DFT results

Formula; Space group; Theory; Result
manganese borohydride (Mn(BH4)2); No. 118; HSE06; calculated band gap Eg 5.33 eV
Cs2MnS2 (cesium manganese sulfide); No. 72; r2SCAN+rVV10; "cesium 5p occupation number per atom 6.0; occupied Cs 5p band center relative to the valence band maximum -8.72 eV; manganese 3d occupation number per atom 5.4; occupied Mn 3d band center relative to the valence band maximum -2.16 eV; sulfur 3p occupation number per atom 5.2; occupied S 3p band center relative to the valence band maximum -1.96 eV"
TeSe2; R-3m; r2SCAN+rVV10; "dE_g/dP -95.9 meV/GPa; calculated volume deformation potential of the band gap aV 2.54 eV; calculated aV (lowest direct gap) 3.86 eV; bulk modulus under hydrostatic loading 26.5 GPa"
Ca11Fe2N10 (calcium iron nitride); No. 8; r2SCAN; "me* along b 1.8 m_0; effective electron mass in the a direction 2.8 m_0"
LaCoGa intermetallic; No. 12; r2SCAN; "relative change in magnetic moment per unit volumetric strain, (dM/M)/(dV/V) 3.88; bulk modulus under hydrostatic loading 55.2 GPa"
ZrPd5Sb (zirconium palladium antimonide); No. 123; r2SCAN; "zirconium 4d occupation number per atom 2.7; barycentre of the filled part of the Zr 4d band referenced to the Fermi energy -3.60 eV; palladium 4d occupation number per atom 9.3; barycentre of the filled part of the Pd 4d band referenced to the Fermi energy -3.63 eV; antimony 5s occupation number per atom 1.6; barycentre of the filled part of the Sb 5s band referenced to the Fermi energy -10.28 eV"
InH3Br6; No. 148; r2SCAN+rVV10; "indium 5s occupation number per atom 0.9; occupied In 5s band center relative to the valence band maximum -5.53 eV; indium 5p occupation number per atom 1.5; hydrogen 1s occupation number per atom 0.6; occupied H 1s band center relative to the valence band maximum -4.77 eV; bromine 4p occupation number per atom 5.3"
La2NiP2 (lanthanum nickel phosphide); No. 194; r2SCAN; "lanthanum electric field gradient (Vzz) -3.64 ×10²¹ V/m²; electric field gradient asymmetry η at the lanthanum nucleus 0.00; La NQCC (absolute value) 18.1 MHz; maximum lanthanum nuclear quadrupole resonance (NQR) frequency 3.88 MHz; nickel electric field gradient (Vzz) 6.89 ×10²¹ V/m²; electric field gradient asymmetry η at the nickel nucleus 0.00"
Ta2Ni3Ga intermetallic; No. 194; r2SCAN; "tantalum electric field gradient (Vzz) -4.46 ×10²¹ V/m²; electric field gradient asymmetry η at the tantalum nucleus 0.00; Ta NQCC (absolute value) 342 MHz; maximum tantalum nuclear quadrupole resonance (NQR) frequency 73.2 MHz; nickel electric field gradient (Vzz) -1.15 ×10²¹ V/m²; electric field gradient asymmetry η at the nickel nucleus 0.64"
Ta10TeSe3; No. 99; r2SCAN+rVV10; "avg. Bader charge (Ta) 0.36 e; avg. Bader charge (Te) -0.65 e; avg. Bader charge (Se) -0.97 e"
Ca2YAu3; Cmmm; r2SCAN; "reflectance dip wavelength 500 nm; reflectance at the dip 27 %"
Ir4Ag2B3; Amm2; r2SCAN; "unscreened Drude plasma energy 5.35 eV; lowest principal unscreened plasma frequency 2.90 eV; energy of the lowest plasmon mode 23.87 eV; absorptance averaged over the solar spectrum in the opaque limit 44 %; light transmittance τv of a 10 nm layer 31 %; hyperbolic bandwidth 0.00 eV"
ScIrAl intermetallic; No. 62; r2SCAN; "optical absorption per unit volume of a small spherical particle in water between 400 and 700 nm 14 μm²/μm³; optical absorption per unit volume of a small spherical particle in water between 700 and 1350 nm 5.0 μm²/μm³"
Li2CrTiSe4 (lithium chromium titanium selenide); No. 10; r2SCAN; calculated band gap Eg 0.00 eV
Ga-1212 (Sr2YCu2GaO7); -; r2SCAN shifted to the HSE06 gap; "direct absorption edge (α = 1 μm⁻¹) 3.49 eV; calculated excess of the optical onset over the energy gap 0.71 eV; direct absorption edge (α = 10 μm⁻¹) 3.55 eV; α_direct at λ = 589 nm 0.00 per μm; ideal solar conversion efficiency of a 0.5 micron thick PV cell without phonon-assisted absorption 1.0 %"
AgHfGe2O7; No. 5; r2SCAN; "distance between the nearest germanium and oxygen atoms 1.72 Å; distance between the nearest hafnium and oxygen atoms 1.99 Å; distance between the nearest silver and oxygen atoms 2.20 Å"
CaAg2F5 (calcium silver fluoride); No. 60; r2SCAN; Ag atomic magnetic moment μ(Ag) 0.31 μ_B
C24H24FeN6O2S2; No. 2; r2SCAN+rVV10; "sulfur electric field gradient (Vzz) 20.5 ×10²¹ V/m²; electric field gradient asymmetry η at the sulfur nucleus 0.00; S NQCC (absolute value) 34.3 MHz; maximum sulfur nuclear quadrupole resonance (NQR) frequency 17.2 MHz"
Rh4Cu15Au intermetallic; No. 123; r2SCAN; electronic density of states at the Fermi level N(EF) 0.64 per eV per atom
Ta2VRu intermetallic; No. 123; r2SCAN; "tantalum 5d occupation number per atom 3.9; barycentre of the filled part of the Ta 5d band referenced to the Fermi energy -2.54 eV; vanadium 3d occupation number per atom 4.0; barycentre of the filled part of the V 3d band referenced to the Fermi energy -1.46 eV; ruthenium 4d occupation number per atom 7.3; barycentre of the filled part of the Ru 4d band referenced to the Fermi energy -3.26 eV"
Ag2C2O5; No. 1; r2SCAN; "electron effective mass at 5° from [11−1] 0.52 m_0; electron effective mass at 12° from [1−10] 0.54 m_0; electron effective mass at 12° from [101] 0.93 m_0"
CsLi2SbS4; No. 121; r2SCAN + spin-orbit coupling; r²SCAN energy gap with spin-orbit interaction 2.50 eV
La4SbTe2S; P2/m; r2SCAN+rVV10; "lanthanum 5d occupation number per atom 2.1; lanthanum 4f occupation number per atom 0.2; barycentre of the filled part of the La 4f band referenced to the Fermi energy -2.11 eV; antimony 5s occupation number per atom 1.4; barycentre of the filled part of the Sb 5s band referenced to the Fermi energy -9.37 eV; antimony 5p occupation number per atom 3.6"
α-LiUO2(AsO4); No. 2; HSE06; calculated band gap Eg 4.55 eV